Compound & Space group & Theory & Result \\
\hline
Ca3C3S & P1 & r2SCAN & avg. Bader vol. (Ca) 13.6 Å3; avg. Bader vol. (C) 16.9 Å3; avg. Bader vol. (S) 31.3 Å3 \\
FrCu3SeS & P3m1 & r²SCAN+rVV10 & avg. Bader vol. (Fr) 43.9 Å3; avg. Bader vol. (Cu) 19.8 Å3; avg. Bader vol. (Se) 35.9 Å3; avg. Bader vol. (S) 30.1 Å3 \\
La6RuPd2 intermetallic & P21/c & r2SCAN & avg. Bader vol. (La) 30.8 Å3; avg. Bader vol. (Ru) 29.1 Å3; avg. Bader vol. (Pd) 33.9 Å3 \\
Ba3Zn3(TeO6)(PO4)2 & P321 & r2SCAN & avg. Bader vol. (Ba) 24.5 Å3; avg. Bader vol. (Zn) 10.3 Å3; avg. Bader vol. (P) 2.9 Å3; avg. Bader vol. (Te) 8.4 Å3; avg. Bader vol. (O) 15.1 Å3 \\
Ca6RuTe2 & P-62m & r²SCAN+rVV10 & avg. Bader vol. (Ca) 16.9 Å3; avg. Bader vol. (Ru) 62.0 Å3; avg. Bader vol. (Te) 50.8 Å3 \\
La5Au4Ga intermetallic & P4/mmm & r2SCAN & avg. Bader vol. (La) 23.1 Å3; avg. Bader vol. (Au) 30.9 Å3; avg. Bader vol. (Ga) 29.2 Å3 \\
MnPd9Al2 intermetallic & P4/mmm & r2SCAN & avg. Bader vol. (Mn) 10.9 Å3; avg. Bader vol. (Pd) 16.7 Å3; avg. Bader vol. (Al) 7.2 Å3 \\
sodium yttrium neptunium sulfide Na4Y3NpS8 & R-3m & r2SCAN & avg. Bader vol. (Na) 9.4 Å3; avg. Bader vol. (Y) 14.5 Å3; avg. Bader vol. (Np) 20.6 Å3; avg. Bader vol. (S) 33.3 Å3 \\
europium vanadium oxide Eu2V2O7 & C2/m & r2SCAN & avg. Bader vol. (Eu) 18.3 Å3; avg. Bader vol. (V) 7.8 Å3; avg. Bader vol. (O) 17.1 Å3 \\
strontium titanium nitride Sr5Ti2N6 & P-1 & r2SCAN & avg. Bader vol. (Sr) 18.7 Å3; avg. Bader vol. (Ti) 8.8 Å3; avg. Bader vol. (N) 19.4 Å3 \\
magnesium hafnium arsenide MgHfAs2 & R-3m & r2SCAN & avg. Bader vol. (Mg) 6.1 Å3; avg. Bader vol. (Hf) 14.0 Å3; avg. Bader vol. (As) 31.0 Å3 \\
rhodium ruthenium selenide RhRuSe4 & P21/c & r2SCAN & avg. Bader vol. (Rh) 15.7 Å3; avg. Bader vol. (Ru) 15.3 Å3; avg. Bader vol. (Se) 19.3 Å3 \\
cesium rubidium plutonium chloride CsRb2PuCl5 & Immm & r²SCAN+U & avg. Bader vol. (Cs) 43.6 Å3; avg. Bader vol. (Rb) 29.2 Å3; avg. Bader vol. (Pu) 23.0 Å3; avg. Bader vol. (Cl) 37.7 Å3 \\
RbLa2CuSe4 & Cmcm & r²SCAN+rVV10 & avg. Bader vol. (Rb) 27.6 Å3; avg. Bader vol. (La) 22.0 Å3; avg. Bader vol. (Cu) 15.6 Å3; avg. Bader vol. (Se) 36.3 Å3 \\
C18H15ClN4O2 & P-1 & r²SCAN+rVV10 & avg. Bader vol. (C) 9.9 Å3; avg. Bader vol. (H) 5.1 Å3; avg. Bader vol. (O) 17.5 Å3; avg. Bader vol. (N) 14.5 Å3; avg. Bader vol. (Cl) 32.9 Å3 \\
strontium aluminum molybdenum oxide Sr4Al6MoO16 & I-4m2 & r2SCAN & avg. Bader vol. (Sr) 18.4 Å3; avg. Bader vol. (Al) 3.5 Å3; avg. Bader vol. (Mo) 12.1 Å3; avg. Bader vol. (O) 19.7 Å3 \\
Mg3Rh4Sn intermetallic & R-3m & r2SCAN & avg. Bader vol. (Mg) 5.2 Å3; avg. Bader vol. (Rh) 22.4 Å3; avg. Bader vol. (Sn) 15.9 Å3 \\
Ba2NiBi5 intermetallic & I4mm & r²SCAN+rVV10 & avg. Bader vol. (Ba) 29.1 Å3; avg. Bader vol. (Ni) 21.3 Å3; avg. Bader vol. (Bi) 38.1 Å3 \\
Ba3ZnGa2 intermetallic & Cmmm & r2SCAN & avg. Bader vol. (Ba) 30.4 Å3; avg. Bader vol. (Zn) 35.5 Å3; avg. Bader vol. (Ga) 38.3 Å3 \\
Cr3Ti3Nb2O16 & P1 & r²SCAN+U & avg. Bader vol. (Cr) 7.5 Å3; avg. Bader vol. (Ti) 6.9 Å3; avg. Bader vol. (Nb) 9.2 Å3; avg. Bader vol. (O) 13.5 Å3 \\
chromium tantalum selenide CrTaSe4 & P2/m & r²SCAN+rVV10 & avg. Bader vol. (Cr) 10.3 Å3; avg. Bader vol. (Ta) 13.0 Å3; avg. Bader vol. (Se) 28.1 Å3 \\
Rh2CuZn8 & Immm & r2SCAN & avg. Bader vol. (Rh) 17.8 Å3; avg. Bader vol. (Cu) 13.8 Å3; avg. Bader vol. (Zn) 12.8 Å3 \\
nickel gold silicide Ni3AuSi6 & R-3m & r2SCAN & avg. Bader vol. (Ni) 13.1 Å3; avg. Bader vol. (Au) 21.4 Å3; avg. Bader vol. (Si) 12.7 Å3 \\
cobalt zirconium chloride CoZr6Cl15 & Im-3m & r2SCAN & avg. Bader vol. (Co) 21.3 Å3; avg. Bader vol. (Zr) 13.0 Å3; avg. Bader vol. (Cl) 29.4 Å3 \\
LiVCoGa & F-43m & r2SCAN & avg. Bader vol. (Li) 2.7 Å3; avg. Bader vol. (V) 11.5 Å3; avg. Bader vol. (Co) 16.1 Å3; avg. Bader vol. (Ga) 15.9 Å3 \\
Ba2AgZn intermetallic & R3m & r²SCAN+rVV10 & avg. Bader vol. (Ba) 48.6 Å3; avg. Bader vol. (Ag) 32.7 Å3; avg. Bader vol. (Zn) 28.8 Å3 \\
silver rhodium fluoride Ag3RhF7 & Cm & r2SCAN & avg. Bader vol. (Ag) 18.0 Å3; avg. Bader vol. (Rh) 11.4 Å3; avg. Bader vol. (F) 12.6 Å3 \\
NpP2S6 & P42/m & r²SCAN+rVV10 & avg. Bader vol. (Np) 18.7 Å3; avg. Bader vol. (P) 10.6 Å3; avg. Bader vol. (S) 30.1 Å3 \\
Li3CmSe3 & R-3 & r2SCAN & avg. Bader vol. (Li) 3.9 Å3; average Bader volume of Cm 20.6 Å3; avg. Bader vol. (Se) 42.3 Å3 \\
cesium selenide CsSe2 & C2/c & r²SCAN+rVV10 & avg. Bader vol. (Cs) 38.0 Å3; avg. Bader vol. (Se) 33.8 Å3 \\
SrIr5Zn7 intermetallic & Imm2 & r2SCAN & avg. Bader vol. (Sr) 16.3 Å3; avg. Bader vol. (Ir) 20.0 Å3; avg. Bader vol. (Zn) 13.0 Å3 \\
calcium rhodium iridium germanide Ca2RhIr3Ge4 & P-4m2 & r2SCAN & avg. Bader vol. (Ca) 13.1 Å3; avg. Bader vol. (Rh) 19.3 Å3; avg. Bader vol. (Ir) 24.0 Å3; avg. Bader vol. (Ge) 15.5 Å3 \\